DFT (r2SCAN) gives Cu4RhZr (space group F-43m) an ε_1 at 633 nm of 9.3 and an ε″(633 nm) of 24.